Formula, Symmetry, Case, Method, Remark, Result
Mg3 Nb6 O11, No. 164, -, HSE06 + spin-orbit coupling, -, Seebeck coefficient α at 600 K without doping -282 μV K⁻¹; Seebeck coefficient α at 900 K without doping -177 μV K⁻¹
Au1 La1 Sb2, No. 129, -, HSE06 + spin-orbit coupling, -, intrinsic carrier concentration ni at room temperature 1e+21 cm^-3; intrinsic carrier concentration ni at T = 600 K 1.1e+21 cm^-3; intrinsic carrier concentration ni at T = 900 K 1.1e+21 cm^-3
Ga1 Li5 S4, No. 11, -, DFT (r2SCAN), -, ion-clamped dielectric constant 4.22; ionic permittivity 8.26; index of refraction (n) 2.05; birefringence Δn 0.045; sub-bandgap reflectance 0.119; electronic polarizability volume 20.7 Å³ per formula unit
calcium sulfite, No. 14, at 600 K, DFT (r2SCAN), -, third-order force as a percentage of the second-order force for classical thermal displacements 20; percentage contribution of four-phonon processes to the scattering of heat-carrying phonons 21; wave-like tunneling share of κL in percent 29
MnC₁₀O₂N₈H₈, No. 2, -, r²SCAN+rVV10, -, specific heat cv at 298 K 1.04 J g⁻¹ K⁻¹
Eu1 Rh1 Si3, No. 107, -, DFT (PBEsol), -, plasma frequency per spin channel 2.1 eV; N(EF) per spin 0.25 per eV per atom; electron-phonon coupling strength for carriers of either spin 0.19; electron–phonon transport coupling constant λtr for carriers of either spin 0.21
Ba2 O2 Se1 Te1 Zn2, No. 156, -, DFT (r2SCAN), -, Ba-projected mean phonon frequency 98 cm⁻¹; Zn-projected mean phonon frequency 145 cm⁻¹; O-projected mean phonon frequency 353 cm⁻¹; Te-projected mean phonon frequency 105 cm⁻¹; Se-projected mean phonon frequency 125 cm⁻¹
MgCd7O8, P3m1, -, DFT (r2SCAN), -, elastic constant C11 143 GPa; elastic constant C12 106 GPa; elastic constant C13 93.8 GPa; elastic constant C33 109 GPa; elastic constant C44 21.6 GPa; elastic constant C14 -0.4 GPa
As2 Ca1, No. 11, -, DFT (r2SCAN), -, mean phonon frequency 152 cm⁻¹; Debye temperature θD from the average phonon frequency 291 K; width of the largest phonon bandgap 0 cm⁻¹; energy of zero-point lattice vibrations 28.2 meV per atom; specific heat cv at 298 K 0.375 J g⁻¹ K⁻¹
Ge1 Sb1 Se1, No. 52, -, r²SCAN+rVV10, -, lattice vibrational free energy at 50 K 26 meV per atom; lattice vibrational free energy at 100 K 19 meV per atom; lattice vibrational free energy at 200 K -6 meV per atom; lattice vibrational free energy at 298 K -42 meV per atom; lattice vibrational free energy at 600 K -197 meV per atom; lattice vibrational free energy at 1000 K -461 meV per atom
TiB, Pnma, -, DFT (r2SCAN), -, pressure coefficient of the highest-frequency mode 4.0 cm-1/GPa; Gruneisen parameter of the highest phonon mode 1.10; minimum phonon Gruneisen parameter with a low-frequency cutoff of 50 cm-1 1.04; volumetric elastic modulus 215 GPa
Na3H5Se4O16, P-1, holes, r²SCAN + spin-orbit coupling, "The holes are so heavy that they may hop rather than move in bands, which the calculation assumes", thermopower S with 1e+18 carriers/cm³ at room temperature 806 μV K⁻¹; thermopower S with 1e+19 carriers/cm³ at room temperature 607 μV K⁻¹; thermopower S with 1e+20 carriers/cm³ at room temperature 409 μV K⁻¹; thermopower S with 1e+21 carriers/cm³ at room temperature 208 μV K⁻¹